1. MnCrIr6Si8 (R3): RPBE (remark: doubtful: it includes the strain energy of another functional's geometry) CrIr₃Si₄–MnIr₃Si₄ mixing energy (R3 endmembers as reference) 0.508 meV/atom